With HSE06 ΔSCF on r2SCAN+rVV10 geometries, we obtain for a surface N atom (bonded to 3 Si; 0.4 Å below the adsorbate-free surface's top heavy atom) beside reacted CHF3 (split into CHF (on N) and 2 × F (on Si)) on clean β-Si$_{3}$N$_{4}$(0001) surface (coverage 0.67 × 10¹⁴ cm⁻²) (remark: its lab check passed, but had no case like this; the surface is metastable, as it has a lower form; other products may be lower) a N 1s BE (vs. E$_{vac}$ of the adsorbate-free surface, one-point calibration to experiment) of 403.49 eV and a nitrogen 1s core-electron binding energy shift (ΔCEBE) from the same level in the substrate of 0.83 eV.
Calculations on an N atom (bonded to 2 C and Si) of intact adsorbed SiMe2(NMe2)2 on (101)-oriented α-cristobalite SiO$_{2}$ with 4.9 × 10¹⁴ surface F atoms/cm² (coverage 0.61 × 10¹⁴ cm⁻²) with r2SCAN ΔSCF on r2SCAN+rVV10 geometries (remark: its lab check passed, but had no case like this) yield a N 1s BE (vs. E$_{vac}$ of the adsorbate-free surface, one-point calibration to experiment) of 404.87 eV.
With RPBE ΔSCF on r2SCAN+rVV10 geometries, we obtain for an N atom (in C2H6N; bonded to 2 C, and to Ti of the surface) of the adsorbed product of the step Zr(NMe2)4 → Zr(NMe2)3* + NMe2* on clean (100)-oriented TiN surface (coverage 0.86 × 10¹⁴ cm⁻²) (remark: its lab check passed, but had no case like this; the program warned about the relaxation's electronic state; the product may have lower forms; the hole is probably overscreened in this small cell) a N 1s core-level binding energy relative to E$_{F}$ (calibrated against one experimental peak) of 397.94 eV and a nitrogen 1s core-electron binding energy shift (ΔCEBE) from the same level in the substrate of 0.72 eV.
With PBEsol ΔSCF on r2SCAN+rVV10 geometries, we obtain for an N atom (in C9H17N2Zr; bonded to 2 C and Zr, and to Zr of the surface) of the adsorbed product of the step O-H* + ZrCp(NMe2)3 → O-Zr(C5H5)(NMe2)2* + HNMe2 on hydroxylated monoclinic ZrO2(001), with 7.5 bridging OH per nm² (coverage 0.93 per nm²) (remark: its lab check passed, but had no case like this; the product may have lower forms) a N 1s BE (vs. E$_{vac}$ of the adsorbate-free surface, one-point calibration to experiment) of 402.97 eV.